Calculated properties

Formula & Space group & System & measured & Method & Remark & Result \\
\hline
Sr2IrCd & No. 8 & (001) in-plane biaxial strain of +0.75% & - & MACE-MPA-0 (machine-learned potential) & without LO-TO splitting & highest zone-center phonon frequency 161 cm⁻¹ \\
NaNbS3 & No. 148 & - & - & HSE & - & lowest optical phonon at the zone centre (negative if imaginary) 58.97 cm⁻¹ \\
AlBP2 & R3m & +1% uniaxial strain along [0001] & - & HLE17 & - & calculated smallest direct gap 1.956 eV \\
RbYIn2F6 & No. 146 & pressure: 1.5 GPa & - & PET-OMat-S (machine-learned potential) & without LO-TO splitting & highest zone-center phonon frequency 441 cm⁻¹ \\
La5YO9 & P31m & - & - & r²SCAN & - & volume 15.9 Å³ per atom \\
VWCuPt & Pmmm & - & - & HSE & - & calculated band gap 0.00 eV \\
K2Ag2TiS4 & No. 21 & - & - & r²SCAN & - & lowest optical phonon at the zone centre (negative if imaginary) 25.32 cm⁻¹; mean electronic relative permittivity 4.524; long-wavelength refractive index (mean over directions) 2.127 \\
Ti2As & P-62m & - & - & rev-vdW-DF2 & - & volume 16.1 Å³ per atom \\
K3RbCl4 & Cmmm & - & - & DFT-LDA & doubtful: it includes the strain energy of another functional's geometry & formation energy -2.11 eV per atom \\
ordered InSe0.25S0.75 & No. 8 & (100) in-plane biaxial strain of -0.5% & - & HSE06+D3(BJ) & - & lowest optical phonon at the zone centre (negative if imaginary) 46.71 cm⁻¹ \\
Pb2CdSnTe4 & R3m & - & - & r²SCAN & - & calculated band gap 0.35 eV \\
NbCu3 & No. 221 & - & - & WC & - & density of states within about 0.2 eV of the Fermi level 1.753 states/eV per atom; mean Fermi velocity 2.023 10⁵ m/s \\
BaLaPd2Ga2 & P-3m1 & - & - & r²SCAN & - & volume 25.1 Å³ per atom \\
Sr2IrH5 & No. 107 & under uniaxial strain of +3.6% in the [001] direction, other dimensions fixed & - & r²SCAN & without LO-TO splitting & highest zone-center phonon frequency 1987 cm⁻¹ \\
ScCuAg2 & No. 99 & - & - & r2SCAN+SOC & - & density of states within about 0.2 eV of the Fermi level 0.418 states/eV per atom; mean Fermi velocity 5.737 10⁵ m/s \\
K2Li4BiAs & Pmm2 & - & - & PBEsol+D3 & - & volume 24.7 Å³ per atom \\
beta-Sn & - & (110) in-plane biaxial strain of -2% & unstrained Sn (I41/amd): electron–phonon coupling constant = 0.7 (crystalline state) & GGA-PBEsol & - & lowest optical phonon at the zone centre (negative if imaginary) 42.92 cm⁻¹; electron-phonon coupling constant λ 0.697; electrons' mean free path at 300 K 10.11 nm \\
NbNiGe & No. 129 & cell parameters taken from ZrNiGe & - & GGA-PBEsol & - & calculated band gap 0.00 eV \\
Tl2PdHgI6 & C2/m & - & - & r²SCAN & - & formation energy -0.62 eV per atom \\
Te2Se & No. 160 & (0001) in-plane biaxial strain of -1% & - & r2SCAN+D3(BJ) & - & strain normal to the (0001) plane 0.786 % \\
ordered Sn0.125Si0.875 & No. 25 & pressure: 1 GPa & - & LAK & - & volume 21.9 Å³ per atom \\
KLi2Sb & No. 166 & - & - & TASK & - & mean electron effective mass 0.32 electron masses \\
HgZn3SeTe3 & R3m & at 3 GPa & - & PBEsol+D3(BJ) & - & lowest optical phonon at the zone centre (negative if imaginary) 12.23 cm⁻¹ \\
Fr2NbSeI5 & I4mm & - & - & GGA-PBEsol & without LO-TO splitting & highest zone-center phonon frequency 337 cm⁻¹ \\